Simulation summary

the (101) HfTi2Zn3 surface (P4/mmm) (12.0-Å-thick slab) was studied in hybrid DFT (HSE06) (remark: doubtful), where its work function equals 3.82 eV.

Within rMS-RPBEl, the (010) RaN2 surface (C2/c) (6.7-Å-thick slab) is found to have a work function of 1.43 eV.

Within SG4, the (11-20) Ag3Al surface (R-3m) (4.3-Å-thick slab) is found to have a work function of 4.30 eV.

Within WC, the (100) surface of Ni2MnGa (I4/mmm) (5.6 Å film) is found to have a work function of 4.28 eV.

the (100) LuZnSn2 surface (P4/nmm) (6.4-Å-thick slab) was studied in r2SCAN+SOC, where its work function equals 4.35 eV.

the (110) MgIn2Ga surface (I-4m2) (6.6-Å-thick slab) was studied in optB88-vdW (remark: doubtful), where its work function equals 3.92 eV.

Within DFT (r2SCAN), the (001) Au6Cu5 surface (Immm) (17.8-Å-thick slab) is found to have a work function of 4.94 eV.

Within DFT (r2SCAN), the (010) surface of IrCo2Cu2Al5 (C2/m) (4.0 Å film) is found to have a work function of 4.45 eV.

Within mTASK, a sheet of WReSe4 (Pmmn) (2 layers) is found to have a work function of 3.82 eV.

the (10-11) ThCd2 surface (P6/mmm) (15.9-Å-thick slab) was studied in r2SCAN+SOC, where its work function equals 3.66 eV.

Within DFT (r2SCAN), the (110) HfPd2Au surface (P4/mmm) (12.1-Å-thick slab) is found to have a work function of 4.59 eV.

Within r2SCAN+SOC, the (110) Sc3Pd2Zn surface (P4/mmm) (4.7-Å-thick slab) is found to have a work function of 3.50 eV.

Within DFT (r2SCAN), the (110) CrMn2Ni surface (P4/mmm) (6.1-Å-thick slab) (remark: doubtful) is found to have a work function of 4.88 eV.

Within DFT-PBEsol, the (10-10) Sc8Te surface (P-62m) (14.5-Å-thick slab) is found to have a work function of 3.38 eV.

Within DFT (LDA), the (001) BaPdZn2 surface (Cmcm) (3.8-Å-thick slab) is found to have a work function of 3.74 eV.

Within DFT-PBEsol, a (010)-oriented film of ScPdAu4 (thickness ≈ 9 Å, indices referred to the ordered cell, Zn substituted for the outermost Au) is found to have a work function of 4.36 eV.

Within DFT-PBEsol, the (100) CoPd2 surface (C2/m) (4.8-Å-thick slab) is found to have a work function of 4.92 eV.

Within hybrid DFT (HSE06), the (11-20) BaMg2Zn2Ge2 surface (R-3m) (11.2-Å-thick slab) (remark: doubtful: this k-mesh is coarse for a metal) is found to have a work function of 3.24 eV.

The (110) surface of Y2PdGa (P4/mmm) (4.9 Å film) was studied in hybrid DFT (HSE06), where its work function equals 3.39 eV.

the (110) NbCoCuIn surface (F-43m) (6.5-Å-thick slab) was studied in DFT-PBEsol, where its work function equals 4.55 eV.

Within DFT (r2SCAN), the (11-20) Ba2RhNi surface (R3m) (8.5-Å-thick slab) is found to have a work function of 2.31 eV.

The (100) surface of Au2In (Cmc21) (6.6 Å film) was studied in hybrid DFT (HSE06) (remark: doubtful: the cells may differ in a second way, such as a distortion that only some of them made, so their differences needn't come from the stated change), where its work function equals 4.44 eV.

The (110) surface of Pd4AuZn5 (P4/mmm) (8.1 Å film) was studied in DFT-PBEsol, where its work function equals 4.68 eV.

the (110) YMn4Si2 surface (Cmmm) (14.7-Å-thick slab) was studied in DFT (LDA), where its work function equals 5.16 eV.

Within r2SCAN+D3(BJ)-ATM, the (0001) HfSi2 surface (P6222) (11.3-Å-thick slab) is found to have a work function of 3.49 eV. As measured, HfSi2 (Cmcm) has a work function of 4.51 eV (298 K).

Within DFT-PBEsol, chlorine replacing selenium (Cl_Se) (next to 2 Pt and 1 Ta) in a sheet of TaPtS2Se2 (12.5% Cl doping) is found to have a work function of 5.01 eV.

Within DFT-PBEsol, the (10-11) Cu2Ni3Ge2 surface (R-3m) (10.1-Å-thick slab) is found to have a work function of 4.84 eV.

the (001) VAu8 surface (I4/mmm) (4.0-Å-thick slab) was studied in HSE12s (remark: not the ground state), where its work function equals 4.93 eV.

the (010) Mo2SiGe3 surface (Cm) (8.2-Å-thick slab) was studied in DFT (r2SCAN), where its work function equals 4.75 eV.

Within DFT-PBEsol, the (10-11) ScCo6Ge4Si2 surface (P6/mmm) (7.4-Å-thick slab) is found to have a work function of 4.95 eV.

The (311) surface of VRh3 (Pm-3m) (6.8 Å film) was studied in hybrid DFT (HSE06), where its work function equals 4.43 eV.

The (100) surface of SrZn3 (C2/m) (10.6 Å film) was studied in hybrid DFT (HSE06), where its work function equals 2.84 eV.